Calculated properties

the aqueous cleavage of the In-As bond of In(OH)2(H2O)-AsH2 (a cluster model of InAs) by acid hydrolysis with H3O⁺ (no further explicit waters, etchant at 1 mol/L, hydrolysis) was studied in ωB97M-V/SMD//B3LYP-D4 (remark: this method missed its lab check; the metal has fewer neighbors than in many solids, so may react far more easily than its film; the metal may hold too few waters; with so few waters the barrier may be far off; ωB97M-V's barriers on metals are below measured ones), where its gas-phase electronic contribution to the activation free energy at 25 °C equals 150.0 kJ mol⁻¹, its implicit solvation contribution to the free energy barrier at 25 °C equals -23.0 kJ mol⁻¹, its zero-point energy contribution to the Gibbs free energy of activation at 25 °C equals -10.3 kJ mol⁻¹, its thermal enthalpy part of the Gibbs energy barrier at 25 °C equals -6.9 kJ mol⁻¹ and its activation entropy term −TΔS‡ at 25 °C equals 14.7 kJ mol⁻¹.

Within ωB97M-V/SMD//B3LYP-D4, the reaction of HCl with Ge(SiH$_3$)$_3$–OH (model compound for SiGe) that cleaves the Ge–O linkage in aqueous solution (reactants plus 3 explicit H2O, preformed etchant complex conc. 1 M, associative mechanism) (remark: this method missed its lab check) is found to have a gas-phase electronic contribution to the activation free energy at 25 °C of -69.7 kJ mol⁻¹, an implicit solvation contribution to the free energy barrier at 25 °C of 27.6 kJ mol⁻¹, a zero-point energy contribution to the Gibbs free energy of activation at 25 °C of 9.6 kJ mol⁻¹, a thermal enthalpy part of the Gibbs energy barrier at 25 °C of 3.6 kJ mol⁻¹ and an activation entropy term −TΔS‡ at 25 °C of 46.3 kJ mol⁻¹.

Within ωB97M-V/SMD//B3LYP-D4, aqueous Si–N hydrolysis (cluster: Si(OH)$_3$-NHSi(CH$_3$)$_3$, model for: SiCN, reagent: H2O, assisting species: H$_3$PO$_4$) (3 added explicit waters, c(etchant) = 1 mol/L, along the associative path) (remark: this method missed its lab check; ωB97M-V's Si-N barriers are far below those from measured etch rates) is found to have a gas-phase electronic contribution to the activation free energy at 25 °C of 26.0 kJ mol⁻¹, an implicit solvation contribution to the free energy barrier at 25 °C of 6.5 kJ mol⁻¹, a zero-point energy contribution to the Gibbs free energy of activation at 25 °C of -3.4 kJ mol⁻¹, a thermal enthalpy part of the Gibbs energy barrier at 25 °C of -1.6 kJ mol⁻¹ and an activation entropy term −TΔS‡ at 25 °C of 3.5 kJ mol⁻¹.

Within ωB97M-V/SMD//B3LYP-D4, Ge-Si bond oxidation of the SiGe model cluster GeH$_2$(OH)-SiH$_3$ by aqueous peroxyacetic acid/HF (3 extra explicit H2O, preassociated etchant at 1 mol/L, multistep oxidation) (remark: this method missed its lab check; ωB97M-V's barriers for Ge and SiGe are far above those from measured etch rates) is found to have a gas-phase electronic contribution to the activation free energy at 25 °C of 27.6 kJ mol⁻¹, an implicit solvation contribution to the free energy barrier at 25 °C of -1.9 kJ mol⁻¹, a zero-point energy contribution to the Gibbs free energy of activation at 25 °C of 4.8 kJ mol⁻¹, a thermal enthalpy part of the Gibbs energy barrier at 25 °C of -2.9 kJ mol⁻¹ and an activation entropy term −TΔS‡ at 25 °C of 58.9 kJ mol⁻¹.

the aqueous cleavage of the Si-N bond of Si(OH)3-NHSi(OH)3 (a cluster model of silicon nitride) by HF with H3PO4 (3 further explicit waters, etchant at 1 mol/L, its parts already together, associative path) was studied in ωB97M-V/SMD//B3LYP-D4 (remark: this method missed its lab check; rough, as its top isn't a saddle; ωB97M-V's Si-N barriers are far below those from measured etch rates), where its gas-phase electronic contribution to the activation free energy at 25 °C equals -50.6 kJ mol⁻¹, its implicit solvation contribution to the free energy barrier at 25 °C equals -6.1 kJ mol⁻¹, its zero-point energy contribution to the Gibbs free energy of activation at 25 °C equals 21.0 kJ mol⁻¹, its thermal enthalpy part of the Gibbs energy barrier at 25 °C equals -5.4 kJ mol⁻¹ and its activation entropy term −TΔS‡ at 25 °C equals 68.7 kJ mol⁻¹.

the aqueous cleavage of the Ge-O bond of Ge(GeH3)(OH)2-OGeH3 (a cluster model of germanium's native oxide) by water (3 further explicit waters, in pure water, associative path) was studied in ωB97M-V/SMD//B3LYP-D4 (remark: this method missed its lab check), where its gas-phase electronic contribution to the activation free energy at 25 °C equals -2.9 kJ mol⁻¹, its implicit solvation contribution to the free energy barrier at 25 °C equals 38.6 kJ mol⁻¹, its zero-point energy contribution to the Gibbs free energy of activation at 25 °C equals 0.6 kJ mol⁻¹, its thermal enthalpy part of the Gibbs energy barrier at 25 °C equals -5.0 kJ mol⁻¹ and its activation entropy term −TΔS‡ at 25 °C equals 59.4 kJ mol⁻¹.

the rupture of the Si–N linkage upon OH⁻ attack on SiF$_3$–NHSiH$_3$ (a molecular model of silicon nitride) in aqueous media (4 added explicit waters, c(etchant) = 1 mol/L, along the associative path) was studied in ωB97M-V/SMD//B3LYP-D4 (remark: this method missed its lab check; ωB97M-V's Si-N barriers are far below those from measured etch rates), where its gas-phase electronic contribution to the activation free energy at 25 °C equals 98.0 kJ mol⁻¹, its implicit solvation contribution to the free energy barrier at 25 °C equals -24.5 kJ mol⁻¹, its zero-point energy contribution to the Gibbs free energy of activation at 25 °C equals -13.6 kJ mol⁻¹, its thermal enthalpy part of the Gibbs energy barrier at 25 °C equals -1.7 kJ mol⁻¹ and its activation entropy term −TΔS‡ at 25 °C equals 1.7 kJ mol⁻¹.

the H$_2$O$_2$-induced oxidation in water of the Ge–Si linkage in a Ge(SiH$_3$)(OH)$_2$–SiH$_3$ cluster representing SiGe (6 more waters included explicitly, 1 mol dm⁻³ etchant, oxidation proceeds stepwise) was studied in ωB97M-V/SMD//B3LYP-D4 (remark: this method missed its lab check; ωB97M-V's barriers for Ge and SiGe are far above those from measured etch rates), where its gas-phase electronic contribution to the activation free energy at 25 °C equals 24.8 kJ mol⁻¹, its implicit solvation contribution to the free energy barrier at 25 °C equals -6.7 kJ mol⁻¹, its zero-point energy contribution to the Gibbs free energy of activation at 25 °C equals 6.5 kJ mol⁻¹ and its thermal enthalpy part of the Gibbs energy barrier at 25 °C equals -2.4 kJ mol⁻¹.